With r2SCAN, we obtain for FeNiIr2 [C2/m, monoclinic] a largest local spin moment inside an integration sphere of 3.14 μ_B.